Compound & Symmetry & Case & Theory & Resistivity times mean free path, ρλ (in the basal plane) [10⁻¹⁶ Ω m²] & Resistivity times mean free path, ρλ (along c) [10⁻¹⁶ Ω m²] \\
\hline
1T-S2Ta & P-3m1, #164 & at a pressure of 8 GPa & PBE+D3(BJ) & 9.505 & 21.89 \\